Task: estimate the r²SCAN result for an In atom (bonded to 5 O; 3.75 Å from the defect) at an O vacancy (charge 0; the missing O was bonded to 1 In and 3 Zn; nearest metals In at 1.4 Å, Zn at 1.9 Å, Zn at 2.0 Å, Zn at 2.2 Å and Zn at 3.2 Å) in amorphous InGaZnO_x (In/Ga/Zn molar ratio 2/1/3) (remark: not checked against measurements; a learned potential made the glass; with the core hole its sign may differ).
Answer: initial-state In 1s binding energy relative to the average for indium in the defect-free film 0.15 eV and defect-induced initial-state shift in the In 1s binding energy of the same atom -0.07 eV

Task: estimate the HSE06 ΔSCF result for an O atom (bonded to 1 In at 2.08 Å and 2 Hf at 2.08 to 2.21 Å; 1.0 Å into the amorphous HfO2 from the interface) in a stack of amorphous HfO2 on amorphous InGaZn4O7 (remark: atoms' shifts narrowly missed their lab check; one small model of the interface).
Answer: O 1s binding energy shift relative to the average inside the amorphous HfO₂ -0.27 eV